Calculated properties

r2SCAN meta-GGA run on Li2Ti7Nb6O30 (No. 143), -4.5% uniaxial deformation along [1-100], cell otherwise fixed finished: calculated E_g^dir = 2.981 eV
HSE06 hybrid DFT run on Mg3Hg4STe6 (R3m) finished: calculated E_g^dir = 0.877 eV